We ran PBE+D3(BJ) on HfTiS4 [P-3m1] and found that its arithmetic mean of the Voigt and Reuss shear moduli is 31.80 GPa, its polycrystalline Young's modulus (Hill) is 76.43 GPa, its elastic stiffness c11 is 148.6 GPa, its elastic stiffness c12 is 28.25 GPa, its elastic stiffness c13 is 9.02 GPa and its elastic stiffness c33 is 50.90 GPa.

When rhombohedral GeSe [R3m] is calculated with PBE, the arithmetic mean of the Voigt and Reuss shear moduli is 25.22 GPa, the polycrystalline Young's modulus (Hill) is 61.49 GPa, the elastic stiffness c11 is 98.29 GPa, the elastic stiffness c12 is 23.95 GPa and the elastic stiffness c13 is 21.68 GPa.

When Zr2MoWFe8 [P3m1] is calculated with PET-OMat-S (machine-learned potential), the arithmetic mean of the Voigt and Reuss shear moduli is 59.32 GPa, the polycrystalline Young's modulus (Hill) is 150.4 GPa, the elastic stiffness c11 is 177.2 GPa, the elastic stiffness c12 is 45.19 GPa, the elastic stiffness c13 is 78.74 GPa and the elastic stiffness c33 is 233.0 GPa.

When Mo4S7Se [R3m] is calculated with SevenNet-l3i5 (machine-learned potential), the arithmetic mean of the Voigt and Reuss shear moduli is 9.44 GPa, the polycrystalline Young's modulus (Hill) is 27.04 GPa, the elastic stiffness c11 is 81.84 GPa, the elastic stiffness c12 is 60.48 GPa, the elastic stiffness c13 is 60.25 GPa and the elastic stiffness c33 is 79.37 GPa.

When intermetallic PtCuAl₂ [P4/mmm] is calculated with PET-OMat-S (machine-learned potential), the arithmetic mean of the Voigt and Reuss shear moduli is 33.66 GPa, the polycrystalline Young's modulus (Hill) is 93.73 GPa, the elastic stiffness c11 is 151.4 GPa, the elastic stiffness c12 is 142.2 GPa, the elastic stiffness c13 is 129.3 GPa and the elastic stiffness c33 is 214.4 GPa.

When C₂HfN₂Zr₃ [Cm] is calculated with PET-MAD-S 1.6 (machine-learned potential), the arithmetic mean of the Voigt and Reuss shear moduli is 159.5 GPa and the polycrystalline Young's modulus (Hill) is 386.1 GPa.

When PPbSY [P4/mmm] is calculated with RPBE, the arithmetic mean of the Voigt and Reuss shear moduli is 40.46 GPa, the polycrystalline Young's modulus (Hill) is 100.5 GPa, the elastic stiffness c11 is 124.4 GPa, the elastic stiffness c12 is 57.40 GPa, the elastic stiffness c13 is 20.38 GPa and the elastic stiffness c33 is 140.0 GPa.

When yttrium scandium indium nitride (YSc₂In₂N₅) [Cmcm] is calculated with SevenNet-l3i5 (machine-learned potential), the arithmetic mean of the Voigt and Reuss shear moduli is 93.93 GPa, the polycrystalline Young's modulus (Hill) is 236.8 GPa, the highest Gamma-point phonon wavenumber of the calculated cell is 567.4 1/cm, the E − E(I4mm ordering) is 4.613 meV atom⁻¹, the νH is 0.261 and the polycrystalline longitudinal sound velocity is 6.854 km/s.

When hafnium titanium vanadium nitride (HfTi₃VN₅) [Cm] is calculated with MACE-MPA-0 (machine-learned potential), the arithmetic mean of the Voigt and Reuss shear moduli is 136.3 GPa, the polycrystalline Young's modulus (Hill) is 344.6 GPa, the νH is 0.265, the polycrystalline longitudinal sound velocity is 7.554 km/s, the aggregate shear-wave velocity VS is 4.274 km/s and the Debye temperature from elastic constants is 659.9 K.

When ZrAg [Pm-3m] is calculated with MEAM (force field), the arithmetic mean of the Voigt and Reuss shear moduli is 30.42 GPa, the polycrystalline Young's modulus (Hill) is 83.39 GPa, the total energy with respect to the P4/nmm structure is -33.01 meV atom⁻¹ and the νH is 0.371.

When intermetallic CaMg₄La [F4̄3m] is calculated with MACE-MPA-0 (machine-learned potential), the arithmetic mean of the Voigt and Reuss shear moduli is 20.03 GPa, the polycrystalline Young's modulus (Hill) is 49.43 GPa, the elastic stiffness c11 is 54.64 GPa, the elastic stiffness c12 is 19.12 GPa and the elastic stiffness c44 is 21.71 GPa.

When niobium arsenide (NbAs) [I4₁md] is calculated with PBE, the arithmetic mean of the Voigt and Reuss shear moduli is 88.72 GPa, the polycrystalline Young's modulus (Hill) is 225.1 GPa, the elastic stiffness c11 is 268.1 GPa, the elastic stiffness c12 is 139.4 GPa, the elastic stiffness c13 is 110.5 GPa and the elastic stiffness c33 is 218.2 GPa.